Task: estimate the MACE-MPA-0 (machine-learned potential) result for Ge$_2$SnSiO$_8$ (P1) (remark: doubtful: the cell and its end members may not have kept one structure).
Answer: GeSiO$_4$–GeSnO$_4$ mixing energy (C2 endmembers as reference) -2.228 meV atom⁻¹